amorphous oxide of Ga and Zn in the atomic ratio 1:2, O atom (neighbours Ga at 1.84 Å (which has 4 O), Ga at 1.88 Å (3 O), Ga at 1.92 Å (4 O); 3.19 Å from the defect) at an O vacancy holding one H (charge 0; as H on metal; the missing O was bonded to 1 Ga and 2 Zn; nearest metals Zn at 1.2 Å, Ga at 1.7 Å, Zn at 2.5 Å, Zn at 3.3 Å and Ga at 3.4 Å) / HSE06 on r2SCAN geometries (remark: a learned potential made the glass; it may ionize in a larger cell; this form is never the stable one in HSE06) / local s spin magnetization inside the PAW sphere 0.004 electrons / p-projected spin density integrated over the atomic PAW sphere 0.036 electrons
a-InGaZnO (In:Ga:Zn = 1:1:2), H atom (neighbours Zn at 1.63 Å (which has 2 O), Ga at 1.77 Å (4 O); nearest O at 2.38 and 2.54 Å) at an O vacancy with one H 2.1 Å away (charge 0; as H on metal; the missing O was bonded to 1 In, 1 Ga and 2 Zn; the metals nearest to the vacant site are Zn at 1.6 Å, Zn at 1.9 Å, In at 2.2 Å, Ga at 3.0 Å and Ga at 3.5 Å) / LAK on r2SCAN geometries (remark: a learned potential made the glass; it may ionize in a larger cell; this form is never the stable one in HSE06) / local s spin magnetization inside the PAW sphere 0.021 electrons
amorphous oxide of Ga and Zn in the atomic ratio 1:5, Ga atom (neighbours O at 1.86, 1.87 and 1.88 Å; nearest metal Zn at 2.68 Å; 1.86 Å from the defect) with the most spin in its sphere at an O vacancy holding one H (charge 0; as H on metal; the missing O was bonded to 1 Ga and 3 Zn; nearest metals Zn at 1.6 Å, Ga at 1.9 Å, Zn at 2.3 Å, Zn at 2.3 Å and Ga at 3.2 Å) / LAK on r2SCAN geometries (remark: a learned potential made the glass; it may ionize in a larger cell; this form is never the stable one in HSE06) / local s spin magnetization inside the PAW sphere 0.142 electrons / p-projected spin density integrated over the atomic PAW sphere 0.108 electrons / d-projected spin population within the atomic PAW sphere -0.001 electrons
a-InGaZnO (In:Ga:Zn = 2:3:1), H atom (neighbours In at 1.97 Å (which has 3 O), In at 2.07 Å (5 O); nearest O at 2.40 and 2.69 Å) at an O vacancy with one H 2.3 Å away (charge 0; as H on metal; the missing O was bonded to 2 In and 1 Ga; the metals nearest to the vacant site are Ga at 1.7 Å, In at 1.8 Å, In at 2.5 Å, Ga at 2.9 Å and Zn at 3.1 Å) / HSE06 on r2SCAN geometries (remark: a learned potential made the glass; this form is never the stable one in HSE06) / local s spin magnetization inside the PAW sphere 0.089 electrons
amorphous oxide of In and Zn in the atomic ratio 2:1, O atom (neighbours In at 2.10 Å (which has 6 O), In at 2.11 Å (6 O), Zn at 2.14 Å (5 O), In at 2.18 Å (4 O); 2.85 Å from the defect) at an O vacancy holding one H (charge 0; as H on metal; the missing O was bonded to 2 In and 1 Zn; nearest metals In at 2.1 Å, In at 2.2 Å, Zn at 2.8 Å, In at 3.5 Å and Zn at 3.7 Å) / HSE06 on r2SCAN geometries (remark: a learned potential made the glass; it may ionize in a larger cell; this form is never the stable one in HSE06) / local s spin magnetization inside the PAW sphere 0.009 electrons / p-projected spin density integrated over the atomic PAW sphere 0.059 electrons
a-InGaZnO (In:Ga:Zn = 3:2:1), Ga atom (neighbours O at 1.85, 1.85 and 1.90 Å; nearest metal Ga at 3.03 Å; 2.02 Å from the defect) with the most spin in its sphere at an O vacancy holding one H (charge 0; as H on metal; the missing O was bonded to 2 In, 1 Ga and 1 Zn; nearest metals Zn at 1.9 Å, Ga at 2.0 Å, In at 2.5 Å, In at 3.0 Å and In at 3.6 Å) / DFT-r2SCAN (remark: a learned potential made the glass; it may ionize in a larger cell; this form is never the stable one in HSE06) / local s spin magnetization inside the PAW sphere 0.129 electrons / p-projected spin density integrated over the atomic PAW sphere 0.103 electrons / d-projected spin population within the atomic PAW sphere 0.005 electrons
amorphous Ga2O3, Ga atom (neighbours O at 1.90, 2.01, 2.01, 2.05 and 2.18 Å; H at 1.73 Å; nearest metal Ga at 2.96 Å; 1.73 Å from the defect) at an O vacancy with one H 3.4 Å away (charge 0; as H on metal; the missing O was bonded to 3 Ga; the metals nearest to the vacant site are Ga at 2.2 Å, Ga at 2.4 Å, Ga at 2.6 Å, Ga at 3.1 Å and Ga at 3.3 Å) / HSE06 on r2SCAN geometries (remark: a learned potential made the glass; this form is never the stable one in HSE06) / local s spin magnetization inside the PAW sphere 0.002 electrons / p-projected spin density integrated over the atomic PAW sphere 0.002 electrons / d-projected spin population within the atomic PAW sphere 0.002 electrons
amorphous InGaZnO4 of low density (4.75 g/cm³), In atom (neighbours O at 2.12, 2.13, 2.18 and 2.32 Å; nearest metal Ga at 2.97 Å; 1.69 Å from the defect) with the most spin in its sphere at an O vacancy with one H 3.1 Å away (charge 0; as H on metal; the missing O was bonded to 1 In, 1 Ga and 1 Zn; the metals nearest to the vacant site are In at 1.7 Å, Zn at 2.2 Å, Zn at 3.2 Å, In at 3.4 Å and Ga at 3.4 Å) / LAK on r2SCAN geometries (remark: a learned potential made the glass; this form is never the stable one in HSE06) / local s spin magnetization inside the PAW sphere 0.184 electrons / p-projected spin density integrated over the atomic PAW sphere 0.099 electrons / d-projected spin population within the atomic PAW sphere -0.005 electrons
a-InGaZnO (In:Ga:Zn = 4:1:1), O atom (neighbours Zn at 1.95 Å (which has 4 O), Zn at 1.99 Å (5 O), Zn at 2.13 Å (4 O), In at 2.14 Å (3 O); 3.32 Å from the defect) at an O vacancy with one H 4.2 Å away (charge 0; as H on metal; the missing O was bonded to 1 In and 2 Ga; the metals nearest to the vacant site are In at 1.9 Å, Zn at 2.0 Å, In at 2.4 Å, In at 2.5 Å and Ga at 3.4 Å) / HSE06 on r2SCAN geometries (remark: a learned potential made the glass; the structure isn't a minimum in HSE06; this form is never the stable one in HSE06) / local s spin magnetization inside the PAW sphere 0.004 electrons / p-projected spin density integrated over the atomic PAW sphere 0.056 electrons
amorphous Ga-Zn oxide (Ga:Zn = 2:1), Ga atom (neighbours O at 1.84, 1.89 and 2.14 Å; H at 1.80 Å; nearest metal Zn at 2.70 Å; 1.8 Å from the defect) with the most spin in its sphere at an O vacancy holding one H (charge 0; as H on metal; the missing O was bonded to 2 Ga and 1 Zn; nearest metals Ga at 1.8 Å, Zn at 2.0 Å, Ga at 2.4 Å, Ga at 2.6 Å and Zn at 3.2 Å) / HSE06 on r2SCAN geometries (remark: a learned potential made the glass; it may ionize in a larger cell; this form is never the stable one in HSE06) / local s spin magnetization inside the PAW sphere 0.128 electrons / p-projected spin density integrated over the atomic PAW sphere 0.101 electrons / d-projected spin population within the atomic PAW sphere 0.008 electrons
a-InGaZnO (In:Ga:Zn = 2:1:1), O atom (neighbours Ga at 1.88 Å (which has 5 O), In at 2.14 Å (6 O), In at 2.33 Å (6 O), In at 2.44 Å (4 O); 3.51 Å from the defect) at an O vacancy with one H 2.4 Å away (charge 0; as H on metal; the missing O was bonded to 1 In and 2 Ga; the metals nearest to the vacant site are In at 1.8 Å, In at 2.4 Å, Ga at 2.6 Å, Zn at 3.0 Å and Ga at 3.5 Å) / LAK on r2SCAN geometries (remark: a learned potential made the glass; this form is never the stable one in HSE06) / local s spin magnetization inside the PAW sphere 0.004 electrons / p-projected spin density integrated over the atomic PAW sphere 0.034 electrons
amorphous In-Ga-Zn oxide (In:Ga:Zn = 2:1:2), O atom (neighbours Ga at 1.84 Å (which has 4 O), In at 2.13 Å (4 O), In at 2.19 Å (6 O); 3.82 Å from the defect) at an O vacancy holding one H (charge 0; as H on metal; the missing O was bonded to 2 In and 1 Zn; nearest metals Zn at 1.8 Å, In at 2.2 Å, In at 2.3 Å, Zn at 2.9 Å and Ga at 3.5 Å) / DFT-r2SCAN (remark: a learned potential made the glass; it may ionize in a larger cell; this form is never the stable one in HSE06) / local s spin magnetization inside the PAW sphere 0.010 electrons / p-projected spin density integrated over the atomic PAW sphere 0.059 electrons